* ZrCu4In [F-43m]: r²SCAN net spin moment 0.00 μ_B/atom
* CsBaI3 [Cmcm]: r2SCAN+rVV10 net spin moment 0.00 μ_B/atom
* β-TaON: r²SCAN net spin moment 0.00 μ_B/atom
* Ba2WO5 [Pnma]: r²SCAN net spin moment 0.00 μ_B/atom